Simulation summary

palladium copper fluoride (PdCu₂F₅) (space group No. 12), using the PdAg₂F₅ cell parameters by GGA-PBEsol (remark: doubtful) → avg. NN distance at the Cu site (2 neighbors) 1.872 Å